Calculated properties

According to HSE06+D3(BJ), a neutral Sb vacancy (site 2 of 4) in Sb8Te3 (C2/m) (33-atom cell, Sb-rich) (remark: doubtful: it includes the strain energy of another functional's geometry) has an E_form of 2.31 eV.
According to SevenNet-l3i5 (machine-learned potential), Ca_{Sn} in tetragonal Sn₂TiO₄ (P4₂/mbc, #135) (1 in 8) has a ΔE_sub of -3.04 eV.
At the HISS level, a monoclinic Ga₃Al₂P₄Sb(010) slab (Cm, #8) (3.9 Å film) shows a computed min. direct gap of 2.904 eV.
At the HISS level, a 2D slab of monoclinic USb₂O₆ (C2/m, #12) (2 layers) shows a computed E_gap of 3.86 eV.
At the HSE06 level, a rhombohedral GaAl₄P₂As₃(112̄0) slab (R3m, #160) (4.0 Å film) shows an ionisation energy of 6.21 eV.
At the r2SCAN level, orthorhombic Zr₃Pt₄Si₄ (Immm, #71) shows a volume of 16.2 Å^3/atom.
At the r2SCAN+SOC level, the (100) surface of In3Ga2Sb5 (I-4m2) (4.5 Å film) (remark: doubtful: it includes the strain energy of another functional's geometry) shows a surface energy γ of 0.40 J/m^2.
According to PBEsol, tetragonal PtRhNiAl₃ (I4/mmm, #139) has a DOS near EF (about ±0.4 eV) of 0.378 states/eV per atom, an arithmetic mean of the Voigt and Reuss shear moduli of 81.44 GPa, a Hill-averaged Young's modulus of 214.6 GPa, a maximum phonon frequency at Γ (simulation cell) of 361.2 cm-1, a ν_VRH of 0.318 and a longitudinal wave velocity of the polycrystalline aggregate of 5.731 km/s.
According to HISS, Y_{Ca} (6-fold site) in tetragonal Ca₃Cu₂ (P4/mbm, #127) (1 in 18) has a DOS near EF (about ±0.4 eV) of 0.560 states/eV per atom.
According to BEEF-vdW, Mn_{Ti} (14-fold site) in tetragonal Ti₅Ni₃ (P4/mmm, #123) (1 in 20) has a DOS near EF (about ±0.4 eV) of 1.106 states/eV per atom.
According to PBEsol, rhombohedral PtPdNi₂ (R3m, #160) has a frequency of the lowest Γ-point optical mode (negative values denote imaginary frequencies) of 67.89 cm-1.
At the rev-vdW-DF2 level, monoclinic HfZrSeSTe₂ (C2/m, #12) shows a volume of 26.5 Å^3/atom.
At the r2SCAN level, Sn_{Ti} (site 3 of 4) in rhombohedral Hf₃Ti₄CN₆ (R3m, #160) (8.33% Sn) shows a DOS near EF (about ±0.4 eV) of 0.349 states/eV per atom.
At the TM level, monoclinic Ba₂SnTe₃ (C2/c, #15) shows a computed min. direct gap of 1.871 eV.
According to PBEsol, an orthorhombic CdHg₃ZnTe₅(100) slab (Imm2, #44) (6.8 Å film) has a computed min. direct gap of 0.873 eV.
According to PBEsol, Y_{Ca} (next to 3 Ga, 7 In and 3 Pt) in monoclinic Ca₂Pt₂In₃Ga (Cm, #8) (1 in 8) has a DOS near EF (about ±0.4 eV) of 0.421 states/eV per atom.